First-principles data

DFT-HSE06 gives a gold-for-mercury substitution in Pd<sub>5</sub>HgP (space group P4/mmm, no. 123) (on 1 of 4 sublattice sites) (remark: doubtful: it includes the strain energy of another functional's geometry) a substitution energy of 0.81 eV.